DFT results

At the DFT-PBEsol level, ordered In<sub>0.2</sub>Ga<sub>0.8</sub>P<sub>0.6</sub>As<sub>0.4</sub> [Cm] shows a bulk modulus K of 74 GPa.

In experiments on Ru (hexagonal, P63/mmc), the bulk modulus is 321 GPa. At the DFT-PBEsol level, face-centered cubic elemental ruthenium shows a bulk modulus K of 343 GPa.

According to SevenNet-l3i5+D3(BJ) (machine-learned potential), Mg3ZnF8 [Immm] has a bulk modulus K of 96 GPa.

According to PET-OMat-S (machine-learned potential), ordered Ta<sub>1.5</sub>Nb<sub>1.5</sub>W [Pmmm] has a bulk modulus K of 202 GPa.